DFT results

Within r²SCAN, a near-interface O vacancy with incorporated NH in model 2 of the a-SiO2/a-InGaZnO4 stack (depth in a-InGaZnO4 = 6.6 Å, relative to interface 1) (remark: one site in one model; a nearby site is lower; a lower state of another sort isn't counted; a lower structure may be missing; the passivant doesn't stay bonded at the defect; not checked against measurements) is found to have a passivation reaction energy (negative if exothermic) exchanging atoms with N2 molecules and H2 molecules, Fermi level at mid-gap of amorphous InGaZnO4 of -1.03 eV and a ΔE for passivation by NH3 with H2 released, negative if exothermic, E_F at mid-gap of a-InGaZnO4 of -0.04 eV.
Within r²SCAN, a regular Si-Si bond with added NH near the interface of SiO2 on Si(001) (model 3) (depth in Si = 1.6 Å, relative to interface 1) (remark: one site in one model; a lower structure may be missing; not checked against measurements) is found to have a passivation reaction energy (negative if exothermic) exchanging atoms with N2 molecules and H2 molecules (Fermi level at mid-gap of Si) of -1.38 eV and a passivation reaction energy (negative if exothermic) from NH3, releasing H2 (Fermi level at mid-gap of Si) of -0.39 eV.
a V_O + NH complex near the a-Al2O3/a-InGaZnO4 interface (depth in a-Al2O3 = 0.6 Å, relative to interface 1) was studied in HISS (remark: one site in one model; a lower structure may be missing; the passivant doesn't stay bonded at the defect; not checked against measurements), where its passivation reaction energy (negative if exothermic) exchanging atoms with N2 molecules and H2 molecules, Fermi level at mid-gap of amorphous InGaZnO4 equals 2.50 eV and its ΔE for passivation by NH3 with H2 released, negative if exothermic, E_F at mid-gap of a-InGaZnO4 equals 3.73 eV.
Within HSE, a regular Si-Si bond with added NH near the interface of Si4O5N2 on Si(001) (depth in Si = 1.0 Å, relative to interface 1) (remark: one site in one model; a lower structure may be missing; not checked against measurements) is found to have a passivation reaction energy (negative if exothermic) exchanging atoms with N2 molecules and H2 molecules (Fermi level at mid-gap of Si) of -1.77 eV and a passivation reaction energy (negative if exothermic) from NH3, releasing H2 (Fermi level at mid-gap of Si) of -0.66 eV.
a V_O + NH complex near the a-HfO2/a-In2O3 interface (depth in a-HfO2 = 0.0 Å, relative to interface 1) was studied in r²SCAN (remark: one site in one model; a lower structure may be missing; the passivant doesn't stay bonded at the defect; includes a wider rearrangement of the stack; its depth differs with its charge; not checked against measurements), where its passivation reaction energy (negative if exothermic) exchanging atoms with N2 molecules and H2 molecules, Fermi level at mid-gap of amorphous In2O3 equals 0.74 eV and its ΔE for passivation by NH3 with H2 released, negative if exothermic, E_F at mid-gap of a-In2O3 equals 1.73 eV.